Computed values

At the r2SCAN+rVV10 level, SrCo<sub>3</sub>O<sub>4</sub> (Cmmm) shows a density of states N(E) averaged over approximately E<sub>F</sub> ± 0.2 eV of 0.229 states/eV per atom, a spin polarization P close to the Fermi level of -36.84 % and a largest local magnetic moment (spin contribution) of 2.395 μ_B.
At the r2SCAN+SOC level, Ti<sub>4</sub>MgSiC<sub>2</sub> (P-6m2) shows a density of states N(E) averaged over approximately E<sub>F</sub> ± 0.2 eV of 0.467 states/eV per atom.
At the OFR2 level, TaCo<sub>5</sub>Al<sub>4</sub> (P4/mmm) (3 GPa) shows a density of states N(E) averaged over approximately E<sub>F</sub> ± 0.2 eV of 0.372 states/eV per atom.
At the MS-PBEl level, CoAg<sub>2</sub>AuIn<sub>2</sub> (P3m1) shows a density of states N(E) averaged over approximately E<sub>F</sub> ± 0.2 eV of 0.281 states/eV per atom, a spin polarization P close to the Fermi level of -12.11 % and a largest local magnetic moment (spin contribution) of 1.868 μ_B.
According to rev-vdW-DF2, TaC (P-62m) has a density of states N(E) averaged over approximately E<sub>F</sub> ± 0.2 eV of 0.642 states/eV per atom.
According to DFT (LDA), RuCuAl<sub>3</sub> (I4mm) (under +6.75% shear between [110] and [001]) has a density of states N(E) averaged over approximately E<sub>F</sub> ± 0.2 eV of 0.258 states/eV per atom, a strain energy of 22.27 meV per atom and a σ<sub>shear</sub> of 8.142 GPa.
According to DFT (LDA), Y<sub>4</sub>AsP<sub>2</sub>Se (P2/m) has a density of states N(E) averaged over approximately E<sub>F</sub> ± 0.2 eV of 0.199 states/eV per atom.
At the revTPSS level, MoCo<sub>2</sub>Ti (I4/mmm) (10 GPa) shows a density of states N(E) averaged over approximately E<sub>F</sub> ± 0.2 eV of 1.062 states/eV per atom and a ⟨v<sub>F</sub>⟩ of 3.487 10⁵ m/s.
At the vdW-DF-cx level, delafossite PdCoO<sub>2</sub> (under +1.2% shear between [1-100] and [0001]) shows a density of states N(E) averaged over approximately E<sub>F</sub> ± 0.2 eV of 0.213 states/eV per atom and a ⟨v<sub>F</sub>⟩ of 4.110 10⁵ m/s.
According to DFT (PBEsol), TiRuCu (Cmcm) has a density of states N(E) averaged over approximately E<sub>F</sub> ± 0.2 eV of 0.584 states/eV per atom.
According to DFT (PBEsol), BaCoZnAl (R3m) (+1.5% biaxial strain in the (11-20) plane) has a density of states N(E) averaged over approximately E<sub>F</sub> ± 0.2 eV of 0.782 states/eV per atom, a ⟨v<sub>F</sub>⟩ of 3.184 10⁵ m/s, a strain energy of 3.198 meV per atom and a mean biaxial stress (tension positive) of 1.541 GPa.
At the MS1 level, Sr<sub>2</sub>CuPd<sub>3</sub>P<sub>4</sub> (P-4m2) shows a density of states N(E) averaged over approximately E<sub>F</sub> ± 0.2 eV of 0.361 states/eV per atom.
At the DFT (r2SCAN) level, Pt<sub>5</sub>Ag (P4/mmm) (-0.8% biaxial strain parallel to (100)) shows a density of states N(E) averaged over approximately E<sub>F</sub> ± 0.2 eV of 1.319 states/eV per atom, a strain energy of 1.792 meV per atom and a mean biaxial stress (tension positive) of -2.409 GPa.
At the hybrid DFT (HSE06) level, Ni3Li (Pmm2) shows a density of states N(E) averaged over approximately E<sub>F</sub> ± 0.2 eV of 0.277 states/eV per atom, a spin polarization P close to the Fermi level of -25.75 % and a largest local magnetic moment (spin contribution) of 0.813 μ_B.
At the r2SCAN+rVV10 level, L11 PtCu shows a density of states N(E) averaged over approximately E<sub>F</sub> ± 0.2 eV of 0.392 states/eV per atom and a ⟨v<sub>F</sub>⟩ of 7.957 10⁵ m/s.
According to DFT (PBEsol), alpha′-Ag3In (Pm-3m) (+1.2% uniaxial strain along [110]) has a density of states N(E) averaged over approximately E<sub>F</sub> ± 0.2 eV of 0.288 states/eV per atom, a ⟨v<sub>F</sub>⟩ of 12.40 10⁵ m/s, a strain energy of 0.543 meV per atom and a σ (uniaxial, tension positive) of 0.702 GPa.